{"formula": "Hf3Ru4Zn", "sg": "No. 123", "xc": "DFT-r2SCAN", "field gradient Vzz (Zn) [×10²¹ V/m²]": -0.56, "field gradient's asymmetry (Zn)": 0.00, "quadrupole coupling size (Zn) [MHz]": 1.65, "highest NQR line (Zn) [MHz]": 0.496}
{"formula": "C12H16N2O", "sg": "No. 2", "xc": "r2SCAN+rVV10", "electron density of states mass [m_e]": 7.7, "effective density of conduction states at 300 K [per cm³]": 5.4e+20, "distance to the next conduction band [eV]": 0.00, "hole mass [m_e]": 8.5, "hole density of states mass [m_e]": 7.0, "effective density of valence states at 300 K [per cm³]": 4.6e+20}
{"formula": "melilite-type Gd2Be2GeO7", "xc": "DFT-r2SCAN", "gap slope with pressure [meV/GPa]": 31.6, "calculated gap slope with log volume [eV]": -5.16, "calculated least direct gap slope with log volume [eV]": -5.16, "log moment slope with log volume": 0.02, "hydrostatic bulk modulus [GPa]": 163}
{"formula": "Ca2Rh2ZnSn3", "sg": "Cm", "xc": "DFT-r2SCAN", "states at the Fermi level [per eV per atom]": 0.43}